Calculated properties

r²SCAN predicts that Y$_2$ZrN in Immm (face: (0 1 0)) has a share of the equilibrium shape on {010} of 13 %.